* Sc5InN6 [P4/mmm]: PBEsol volume 11 Å³/atom
* tetragonal SrCu<sub>2</sub>O<sub>2</sub> [I4<sub>1</sub>/amd], -2% (100) biaxial strain: MACE-MPA-0 (machine-learned potential) volume 15 Å³/atom